First-principles data

reaction O2* → 2 O* on Ru(0001) precovered with 2.0 tmm per nm², 1.02 nm² cell, tmm: trimethylenemethane
functional: RPBE//rev-vdW-DF2
remark: any barrier to entering the layer is left out; no saddle, as the path falls straight to the products; the top lies below the separated reactants or products
energy of the proposed path's top relative to the gas-phase reactant: -1.57 eV